DFT results

r2SCAN predicts that Sc8RuAg2 (C2/m, no. 12) has a formation energy per atom of -0.25 eV per atom.

r2SCAN predicts that Ti4CO5 (C2, no. 5) has a formation energy per atom of -2.66 eV per atom.

r2SCAN predicts that NaMgBO3 (C2/c, no. 15) has a formation energy per atom of -2.63 eV per atom.

r2SCAN predicts that vaterite-type erbium orthoborate (C2/c, no. 15) has a formation energy per atom of -3.42 eV per atom.